First-principles data

GGA-PBEsol run on β-Si3N4(0001) functionalized with NH2 at 6.0/nm² and NH at 6.0/nm², band of the N-C stretch of CH2 bonded to C and N (mixed with the N-C stretch of CH3 bonded to N; the higher in wavenumber of 2 such; 3 modes per cell) at the reacting site after the step N-H* + Hf(NEtMe)4 → N-Hf(NEtMe)3* + HNEtMe, in-plane cell area of 1.5 nm² (remark: not checked against measurements; the product may have lower forms) finished: infrared band strength per cell for out-of-plane polarisation = 11 km/mol
binary-encounter-Bethe (BEB) theory on G0W0 levels//ωB97X-D3(BJ) run on gaseous Al(acac)3, name: tris(acetylacetonato)aluminium (remark: not checked against measurements) finished: 10 eV total electron ionisation (EI) cross-section = 0.888 Å², 12 eV total electron ionisation (EI) cross-section = 2.64 Å², 15 eV total electron ionisation (EI) cross-section = 7.04 Å², 20 eV total electron ionisation (EI) cross-section = 17.9 Å², 30 eV total electron ionisation (EI) cross-section = 34.0 Å², 50 eV total electron ionisation (EI) cross-section = 47.9 Å²